Simulation summary

Cd2BeMgTe4 (P3m1) by GGA-PBEsol => lowest optical phonon at the zone centre (negative if imaginary) 25.10 cm⁻¹
Ti2WTa3C6 (P-3m1) by r²SCAN => energy of formation -0.72 eV/atom
MnRh2Cd4 (P4/mmm), on the lattice of MnRh2Ga4 by SevenNet-l3i5 (machine-learned potential) => shear modulus (Hill average) 23.84 GPa, Young's modulus (Hill average) 68.57 GPa, elastic constant C11 275.4 GPa, elastic constant C12 102.1 GPa, elastic constant C13 172.4 GPa, elastic constant C33 227.2 GPa
PtCo5MoTa (P4/mmm) by MACE-MPA-0 (machine-learned potential) => energy of formation -0.18 eV/atom
Ti6O (P-31c), +3.6% biaxial strain in the (10-10) plane, other dimensions held by GGA-PBEsol => density of states within about 0.4 eV of the Fermi level 0.938 states/eV per atom, energy relative to the unstrained cell 33.89 meV/atom, mean in-plane stress, positive in tension 9.793 GPa
NbHfVS6 (R3) by HSE06+D3(BJ) => net moment 0.22 μB/atom
AlNi5 (Pmmn) by GGA-PBEsol => longitudinal speed of sound in a polycrystal 6.383 km/s, transverse speed of sound in a polycrystal 3.358 km/s, elastic Debye temperature 507.1 K
C16H4Br4N4 (P-1) by HSE06+D3 (remark: doubtful) => mean electron mass 3.62 m_e
TaBiPb2O6 (P4/mmm), at 4 GPa by r²SCAN => volume 14.8 Å³/atom
SnCdAg2Se4 (Aem2) by r²SCAN => volume 28.4 Å³/atom
Re2SSeTe2 (R3m) by r2SCAN+rVV10 => bulk modulus 48 GPa
K5HBr4 (R-3m) by HSE => density 2.488 g/cm³, mean distance to the nearest neighbour 3.233 Å, lattice constant a 4.595 Å, lattice constant c 56.52 Å, mean distance from the Br site to its 6 nearest neighbours 3.304 Å